First-principles data

Q: What does transition-state theory on ωB97M-V//r2SCAN+rVV10 give for the ligand transfer F* + AlH(CH3)2 → H* + AlF(CH3)2, which hands H to a top Zr atom (originally bonded to 6 F) on β-ZrF4(-111) (1.80 nm² cell) (remark: r2SCAN+rVV10 missed its lab check on barriers; a higher saddle may lie on the way; a lower path may exist; the products lie above the transition state)?
A: The log10 of the rate constant of crossing the barrier in s⁻¹ (from the adsorbed state, 150 °C) is 6.7, the log10 of the rate constant of crossing the barrier in s⁻¹ (from the adsorbed state, 250 °C) is 7.9 and the log10 of the rate constant of crossing the barrier in s⁻¹ (from the adsorbed state, 350 °C) is 8.8.

Task: estimate the r2SCAN + Landauer transport result for Ni at the Σ13 (510)[001] symmetric tilt grain boundary in bcc Mo (interstitial, 1.32 solute atoms per nm²) (remark: this method missed its lab check on pure metals' clean boundaries; may not be converged).
Answer: specific resistance added to the clean boundary's 0.024 fΩ m², specific resistance 0.612 fΩ m², mean electron reflection probability 43.0 % and Landauer conductance per area 0.7029 ×10¹⁵ S/m²

Q: What does hybrid DFT (HSE06) give for Fe on Ga's site next to Li on Ga's site in β-Ga2O3 (C2/m) (charge 0, spin 5/2, on the Ga site with 4 O at a mean 1.84 Å and the Ga site with 6 O at a mean 2.00 Å, about C1 symmetry, nucleus: O with 1 Li at 2.00 Å and 2 Ga at 2.01 to 2.02 Å, 4.3 Å from the atom with the most spin)?
A: The net p spin on the atom (in its PAW sphere) is 0.724 electrons.

Q: What does hybrid DFT (HSE06) give for N on C's site with added H near the interface of nitrided SiO2 on the polar faces of 4H-SiC (1.4 Å into the 4H-SiC from interface 1, the Si face, (0001), of 4H-SiC against nitrided SiO2) (remark: one site in one model; this method missed its lab check)?
A: The isotropic Si-29 hyperfine coupling of the atom with the most spin (charge state -1) is -728.9 MHz.

Task: estimate the hybrid DFT (HSE06) result for Nb in place of Hf in the a-HfO2 stack between TiN(001) electrodes, with an added 5.2 O/nm² (mixed N/O site (1 N, 7 O), 2.6 Å from the electrode's outermost plane at interface 1, 8.6×10¹³ cm⁻²) (remark: one site in one model; only its sign was checked against measurements).
Answer: shift of the electron barrier (positive if the effective work function rises) -0.17 eV

Task: estimate the RPBE result for a near-interface O vacancy in the Al-doped HfO2/SiO2/Si(001) gate stack (0.2 Å into the amorphous HfO2 from interface 3, the second interface of SiO2 with HfO2, total charge 0, reaction: the O vacancy + H2 → 2 H on its cations) (remark: one path at one site in one model; may include a change elsewhere in the stack; not checked against measurements).
Answer: forward barrier 0.39 eV, reverse barrier 0.25 eV and reaction energy (final less initial state) 0.14 eV

Q: What does DFT (r2SCAN) give for a Ga atom (bonded to 4 O; to 5 O without the defect; 3.36 Å from the defect) at an O vacancy (charge 0; the missing O was bonded to 3 Ga; nearest metals Ga at 1.5 Å, Ga at 1.6 Å, Ga at 2.6 Å, In at 3.1 Å and Ga at 3.4 Å) in amorphous indium gallium oxide with an atomic In:Ga ratio of 1:2 (remark: not checked against measurements; a learned potential made the glass; with the core hole its sign may differ)?
A: The initial-state Ga 1s binding-energy shift (relative to its element's mean in the defect-free film) is -0.38 eV and the initial-state Ga 1s binding-energy shift (relative to the same atom without the defect) is -0.12 eV.

Q: What does ωB97M-V/SMD//B3LYP-D4 give for the aqueous cleavage of the Ge-Si bond of Ge(SiH3)2(OH)-SiH3 (a cluster model of SiGe) by acid hydrolysis with H3O⁺ (3 further explicit waters, etchant at 1 mol/L, direct path with no adduct) (remark: this method missed its lab check; the change with temperature is unreliable; probably too high, as the hydronium must stay beside the bond; ωB97M-V's barriers for Ge and SiGe are far above those from measured etch rates)?
A: The Gibbs energy barrier at 80 °C (largest rise from the reactants or any minimum reached first) is 191.6 kJ/mol, the log10 of the Eyring rate per bond in s⁻¹ (80 °C, 1 mol/L of etchant) is -15.5, the Gibbs energy barrier at 160 °C (largest rise from the reactants or any minimum reached first) is 206.8 kJ/mol and the log10 of the Eyring rate per bond in s⁻¹ (160 °C, 1 mol/L of etchant) is -12.0.

Task: estimate the transition-state theory on r2SCAN+rVV10 result for a single Ta adatom at a B step (with a triangular microfacet) of Re(0001) (remark: this method missed its lab check on barriers).
Answer: rate per path of hopping on the terrace (25 °C) 5.9e+07 s⁻¹, rate per path of hopping on the terrace (100 °C) 4.7e+08 s⁻¹, rate per path of hopping on the terrace (250 °C) 5e+09 s⁻¹ and rate per path of hopping on the terrace (400 °C) 1.9e+10 s⁻¹

Q: What does r2SCAN+rVV10 give for HfSSe (S-Hf-Se upward) on ZrS2, AbC BaC stacked heterobilayer (atomic planes listed from the bottom, A/B/C for anions, layers strained to share one in-plane unit cell) (remark: not checked against measurements)?
A: The valence band maximum relative to the vacuum above (at Γ) is -6.149 eV, the share of the valence band maximum on layer 1 from the bottom is 0.00 %, the share of the valence band maximum on layer 2 from the bottom is 100 %, the conduction band minimum relative to the vacuum above (at M) is -5.332 eV, the share of the conduction band minimum on layer 1 from the bottom is 99 % and the share of the conduction band minimum on layer 2 from the bottom is 1 %.

Q: What does HISS give for N vacancy near the amorphous Al2O3/amorphous Si3N4 interface (at a depth of 1.2 Å in amorphous Si3N4 from interface 2, 3-fold coordinated by Si) (remark: one site in one model; the defect moves or rebonds away from this site; the same calculation in HSE06 missed its lab check)?
A: The transition level above valence band of amorphous Si3N4 (+1/-1) is 2.83 eV.

Task: estimate the PBEsol ΔSCF on r2SCAN+rVV10 geometries result for an Al atom (bonded to O and 2 C, and to N of the surface) of intact adsorbed AlMe2(OiPr) on NH2/H-terminated Si(100)-(2×1) (one of each per dimer, all NH2 on the same side of the dimer row) (θ = 0.85 nm⁻²) (remark: not checked against measurements).
Answer: core-level Al 2p3/2 binding-energy shift (relative to Al bonded to O and 2 C in gaseous AlMe2(OiPr)) -2.70 eV

Q: What does DFT-PBEsol give for a 6-atom Ru cluster on α-cristobalite SiO2(101) with 4.9 NH2 per nm² (lowest form found, unreacted with the surface) (remark: the same calculation in r2SCAN+rVV10 missed its lab check; an atom lies within the surface; may include a change of the surface itself; a cluster reacted with the surface in this method; the flat form may be barely stable, or a saddle; the surface is metastable, as it has a lower form; the flat form isn't level)?
A: The energy per atom relative to the bulk metal is 3.01 eV and the binding energy per atom against free atoms (positive if bound) is 4.76 eV.

Q: What does r2SCAN with half a core hole give for an O atom (of a hydroxyl; neighbours In at 2.23 Å (which has 6 O), In at 2.26 Å (5 O), In at 2.28 Å (5 O); H at 0.984 Å; 0.98 Å from the defect) at interstitial H (charge +1; as a hydroxyl; nearest metals In at 2.4 Å, In at 2.6 Å, Zn at 2.8 Å, In at 2.8 Å and In at 2.8 Å) in amorphous In-Zn oxide (In:Zn = 5:1) (1 eV broadening, energy scale calibrated to ZnO's measured peak) (remark: not checked against measurements; a learned potential made the glass)?
A: The peak cross-section of the O K-edge absorption (1st of 3 peaks) is 1.02 Mb, the peak cross-section of the O K-edge absorption (2nd of 3 peaks) is 0.96 Mb and the peak cross-section of the O K-edge absorption (3rd of 3 peaks) is 1.14 Mb.

Q: What does r2SCAN+rVV10 give for wurtzite ZnO with Cd on 8.33% of the cation sites ((0001) film at -2% biaxial strain, one quasi-random Zn44Cd4O48 cell, single domain) (remark: not checked against measurements)?
A: The piezoelectric constant e33 is 1.12 C/m², the piezoelectric constant e31 is -0.81 C/m², the piezoelectric constant e15 is -0.63 C/m² and the piezoelectric constant e31,f of a clamped film is -1.38 C/m².

Q: What does optB88-vdW//rev-vdW-DF2 give for the reaction CH3OH* → CH3O* + H* on Ru(10-15) precovered with 1.2 dmpd per nm² (1.69 nm² cell, dmpd: 2,4-dimethylpentadienyl) (remark: the same calculation in rev-vdW-DF2 missed its lab check on clean surfaces' barriers)?
A: The activation barrier from the adsorbed reactant is 0.47 eV and the reverse activation barrier from the separately adsorbed products is 1.26 eV.